We ran MS2 on CdHg2S2Se in Cmc21 (remark: doubtful: it includes the strain energy of another functional's geometry) and found that its formation energy per atom is -0.28 eV atom⁻¹. When tetragonal Zn2InSb2 in I4/mmm is calculated with MACE-MPA-0 (machine-learned potential), the structural energy difference relative to the P-3m1 form is 51.90 meV atom⁻¹. When monoclinic Ag4Au5Pd in P2/m is calculated with HSE06, the cell volume per atom is 17.3 Å^3/atom. We ran PET-OMat-S (machine-learned potential) on cubic Ir7Ni in Fm-3m (remark: without LO-TO splitting) and found that its ω_max(Γ) is 203 cm-1. We ran PBEsol on monoclinic CrGeF4 in C2/c (under an applied pressure of 3 GPa) and found that its net magnetic moment μ is 0.67 μ_B/atom. When trigonal InAl3Sb3As in P3m1 (-1% equibiaxial strain in (11-20)) is calculated with CAM-B3LYP, the calculated smallest direct gap is 2.831 eV, the E(ε) − E(0) is 3.054 meV atom⁻¹ and the ⟨σ∥⟩ (tension positive) is -1.293 GPa. When ScTl3C3 in P63/mmc is calculated with r2SCAN, the cell volume per atom is 17.1 Å^3/atom. When CaLaY2Te4 in P2/m is calculated with PBEsol, the density of electronic states g(E) within roughly 0.2 eV on either side of the Fermi level is 0.524 states/eV per atom, the GH is 27.63 GPa, the E_VRH is 71.74 GPa, the Voigt-Reuss-Hill Poisson ratio ν_VRH is 0.298, the longitudinal sound velocity vl (polycrystalline) is 3.989 km/s and the transverse acoustic velocity vT in polycrystalline form is 2.139 km/s. We ran r2SCANh on trigonal CsSnBiBr6 in P312 and found that its calculated band gap is 3.38 eV. When tetragonal SrSc2ZrO6 in P4/mmm is calculated with evGW0@r2SCAN, the calculated band gap is 2.38 eV. When cubic RbTlCu2H4 in F-43m is calculated with PET-OMat-S (machine-learned potential), the formation energy per atom is 0.06 eV atom⁻¹. We ran PET-OMat-S (machine-learned potential) on rhombohedral MnCrF6 in R-3 and found that its cell volume per atom is 13.0 Å^3/atom.